crystal; space group; system; theory; remark; result
In4PN3; P-43m, #215; -; r²SCAN; -; calculated gap between filled and empty levels 0.000 eV
In2AlN3; P3m1; neutral N vacancy (next to 3 Al and 1 In), 24-atom cell, from the pure elements; PET-OMat-S (machine-learned potential); -; formation energy 2.81 eV
Ge3Si; P63mc; -; LDA; -; volume 21.2 Å³/atom
H2InCrO4; Pm; Sn substituting for In, 1 in 4; WC; doubtful: it includes the strain energy of another functional's geometry; substitution energy 1.38 eV
WCr2P3; P-6m2, #187; Fe replacing Cr, site fraction 1/8; GGA-PBEsol; -; "density of states within about 0.4 eV of the Fermi level 0.555 states/eV per atom; spin polarisation near the Fermi level -1.04 %; largest spin moment on one atom 1.175 μB"
ordered Mg0.75Zn0.25O; Cmmm, #65; -; GGA-PBEsol; -; volume 9.5 Å³/atom
AgInBi; Imm2, #44; -; PET-MAD-S 1.6 (machine-learned potential); -; volume 24.8 Å³/atom
GeS; -; Te replacing S in a sheet, site fraction 1/16; GGA-PBEsol; -; ionization energy 4.47 eV
ordered Si0.5Ge0.5 (010); Cm, #8; H-terminated 7.9 Å slab; GGA-PBEsol; -; "distance between the film's outermost nuclei other than H 5.891 Å; shortest distance between two atoms other than H 2.341 Å"
AlBN2; -; (11-20) film, about 7 Å thick ({110} on the underlying cubic axes), with Sb for the outermost Al; HSE03; -; ionization energy 5.58 eV
BaFe2PAs; I4mm; (100) surface, 3.8 Å film; GGA-PBEsol; doubtful; surface energy 1.49 J/m2
villiaumite (NaF); -; (001) facet, film 11.6 angstroms in thickness; PET-MAD-S 1.6+D3(BJ) (machine-learned potential); -; surface energy 0.54 J/m2